At the r²SCAN level, Hf3GeO8 (space group I-42m, tetragonal) (remark: signs depend on the cell's orientation) shows a piezoelectric stress coefficient (e14) of 2.69 C/m² and a piezoelectric stress coefficient (e36) of 0.74 C/m². According to r2SCAN+SOC, electrons in the conduction band of ordered Hf0.875Ti0.125O2 (space group P-1, triclinic) (remark: The electrons are so heavy that they may hop rather than move in bands, which the calculation assumes) has a Seebeck coefficient at 300 K (doping 1e+18 per cm³) of -738 μV/K, a Seebeck coefficient at 300 K (doping 1e+19 per cm³) of -540 μV/K, a Seebeck coefficient at 300 K (doping 1e+20 per cm³) of -341 μV/K and a Seebeck coefficient at 300 K (doping 1e+21 per cm³) of -137 μV/K. According to r2SCAN+rVV10, Ba3As2P (space group P-62m, hexagonal) has a mean phonon frequency (Ba) of 87 cm-1, a mean phonon frequency (As) of 125 cm-1 and a mean phonon frequency (P) of 203 cm-1. At the r²SCAN level, Ag3(SO4)F (space group P-43m, cubic) shows a highest phonon frequency of 1121 cm-1, a highest longitudinal phonon frequency at gamma of 1117 cm-1, a mean phonon frequency of 332 cm-1, a Debye temperature of the mean phonon frequency of 636 K, a widest phonon gap of 362 cm-1 and a zero point energy of 61.7 meV/atom.